| crystal | space group | method | density [g/cm³] | cohesive energy Ec [eV per atom] | total DOS at the Fermi energy [per eV per atom] |
|---|---|---|---|---|---|
| Bi3LiNa5 | C2 | r2SCAN meta-GGA | 4.93 | 2.01 | 0.18 |